Computed values

At the DFT (r2SCAN) level, an isolated Mn solute atom in kagome CoSn (remark: it replaces Co) shows an enthalpy of solution at saturation of 0.26 eV, a relaxation volume ΔV_rel of 3.7 Å³ per solute atom and an impurity magnetic moment of 3.2 Bohr magnetons.
At the DFT (r2SCAN) level, an isolated Sb solute atom in C49 TiSi₂ in Cmcm, #63 (remark: it replaces Si) shows an enthalpy of solution at saturation of 1.58 eV and a relaxation volume ΔV_rel of 11.3 Å³ per solute atom.
At the DFT (r2SCAN) level, an isolated Si solute atom in cubic TiW₇ in Im-3m, #229 (remark: it replaces W) shows an enthalpy of solution at saturation of 1.93 eV and a relaxation volume ΔV_rel of -2.4 Å³ per solute atom.
At the DFT (r2SCAN) level, an isolated Al solute atom in stannite Cu₂HgSnS₄ (remark: it replaces Sn) shows an enthalpy of solution at saturation of 0.28 eV and a relaxation volume ΔV_rel of -12.4 Å³ per solute atom.
At the DFT (r2SCAN) level, an isolated Sn solute atom in L12 Fe₃Ga (remark: it replaces Ga) shows an enthalpy of solution at saturation of 0.63 eV, a relaxation volume ΔV_rel of 6.9 Å³ per solute atom and an impurity magnetic moment of -0.1 Bohr magnetons.
At the r2SCAN+rVV10 level, an isolated Si solute atom in monoclinic HfTe₃ in P2₁/m, #11 (remark: it replaces Hf) shows an enthalpy of solution at saturation of 1.41 eV and a relaxation volume ΔV_rel of 8.2 Å³ per solute atom.
According to DFT (r2SCAN), dilute B at the Ge position (B(Ge)) in L12 Mn₃Ge has an enthalpy of solution at saturation of 2.24 eV, a relaxation volume ΔV_rel of -10.5 Å³ per solute atom and an impurity magnetic moment of 0.1 Bohr magnetons.
According to DFT (r2SCAN), an isolated W solute atom in half-Heusler NiZnSb (remark: it replaces Zn) has an enthalpy of solution at saturation of 0.95 eV and a relaxation volume ΔV_rel of 1.6 Å³ per solute atom.